DFT results

Calculations on solid Y(C12H19N2)(C5H5)2 (C12H19N2 has SMILES CC(C)[N-]C(NC(C)C)=C1C=CC=C1) (molecular crystal, space group P21/c, 4 formula units per primitive cell) with rev-vdW-DF2 yield a density of 1.383 g/cm³ and a lattice constant along the unique axis of 14.894 Å.
Calculations on site-exchange disorder in AlCu₃ in Pmmn (long-range order parameter 0.00, where 1 is ordered and 0 random) with GGA-PBEsol yield a density of 7.48 g/cm³ and a volume change from the perfect crystal with as many sites (uncertain by 0.5 points or more) of 1.4 %.
Calculations on solid Zr(C17H29)(C7H7) (C17H29 has SMILES CC(C)c1c[c-](C(C)C)c(C(C)C)c1C(C)C, C7H7 has SMILES C1=CC=C[CH-]C=C1) (molecular crystal, space group P21/c, 4 formula units per primitive cell) with rev-vdW-DF2 yield a density of 1.321 g/cm³ and a lattice constant along the unique axis of 8.588 Å.
With r²SCAN+rVV10, we obtain for w-Al₀.₆₇Sc₀.₃₃N:(Ti,C) with Ti substituting 2.08% of cations and C substituting 2.08% of anions (stress-free, one quasi-random Al31Sc16TiCN47 cell) a density of 3.405 g/cm³, an effective polar phonon frequency (perpendicular to c) of 614 cm-1 and an effective polar phonon frequency (along c) of 485 cm-1.